Y-Pd-Pb compound Y2Pd2Pb in #127 by r²SCAN -> shear modulus 30 GPa, Young's modulus 80 GPa
Ba3Er4O9 in R3 by HSE (remark: 4f levels left out) -> computed band gap 5.07 eV
Ba2MnHg2As2O2 in I4/mmm by r²SCAN -> formation energy -1.35 eV/atom
Ta-V-Re-Al compound Ta3VRe2Al2 in #5 by r²SCAN -> density 13.59 g/cm³, energy above competing phases 82 meV/atom, cohesive energy 6.69 eV/atom, states at Fermi level 0.46 per eV per atom
RbKAu2Te2 (rubidium potassium gold telluride) in #51 by r2SCAN+rVV10 -> volume 34.2 Å³/atom
KBiHfS4 in Pmm2 by PET-MAD, harmonic (on a structure that the potential relaxed and DFT didn't) -> lowest optical phonon at Γ (negative if imaginary) by a learned potential 19 cm⁻¹, highest phonon at Γ without the LO shift by a learned potential 311 cm⁻¹, lowest phonon among the waves that double the cell (negative if imaginary) by a learned potential 14 cm⁻¹, most imaginary phonon (negative, or 0 if there is none) by a learned potential 0 cm⁻¹, top of the phonon spectrum by a learned potential 326 cm⁻¹, mean phonon frequency by a learned potential 170 cm⁻¹
NaPF6 in Fm-3m by PBE0 -> formation energy -2.90 eV/atom
NaPbLaF6 (sodium lead lanthanum fluoride) in #143 by r2SCAN+rVV10 -> computed band gap 5.61 eV